Computed values

Calculations on nitrogen replacing oxygen complexed with hafnium replacing zirconium in monoclinic ZrO₂ in P2₁/c (charge +2, spin 1/2, on the O site with 3 Zr at a mean 2.09 Å, about C1 symmetry, nucleus: Zr with 7 O at 2.07 to 2.31 Å, 3.15 Å from the atom with the most spin) with DD-PBE0 on HSE06 geometries (remark: the isotropic part is numerically unsure by about 3 MHz; the isotropic part lacks core polarization) yield an isotropic ⁹¹Zr hyperfine coupling a of -12.8 MHz.